Calculated properties

SnTiO2Se (space group Pmm2)
functional: SevenNet-0 (machine-learned potential)
remark: doubtful: it relaxed to a cell whose proportions differ from the given one's by over 8%; without LO-TO splitting
highest-frequency Γ mode without LO–TO splitting: 830 cm⁻¹